Computed values

r2SCAN meta-GGA predicts that BaAu$_{2}$SnS$_{4}$ (No. 20) has a bulk modulus B of 33 GPa.

r2SCAN meta-GGA predicts that SrCr2O7 (P42/nmc) has a theoretical band gap of 2.79 eV.

B3LYP gives Ba$_{7}$NiTa$_{16}$O$_{48}$ (No. 8) a theoretical band gap of 4.03 eV.

r2SCAN meta-GGA gives a Fe$_{2}$Pd$_{6}$Cu(133) slab (No. 69) a specific surface energy of 1.61 J/m^2.

r2SCAN meta-GGA predicts that a Hf$_{6}$N(0001) slab (No. 163) has a specific surface energy of 2.17 J/m^2.

HSEsol gives SrMg$_{3}$Cd$_{8}$Zn$_{4}$Te$_{16}$ (No. 82) a heat of formation of -0.68 eV/atom.

the study of a defect (r²SCAN, against HSE06's band edges) predicts that Tl at the Sn position (TlSn) in Al$_{4}$SnO$_{7}$ (No. 31) has a ΔH$_{f}$ of the defect at E$_{F}$ = E$_{VBM}$ + E$_{g}$/2 in its most favorable growth limit of 0.48 eV.

r2SCAN meta-GGA gives an interstitial H atom (H$_{\mathrm{i}}$) in Nb$_{10}$C$_{7}$ (No. 12) a binding energy (BE) of one additional H atom of 0.55 eV, a lattice volume expansion due to a single hydrogen interstitial of 0.2 Å3 and a change in total cell magnetisation on addition of one hydrogen atom of 0.00 μ_B.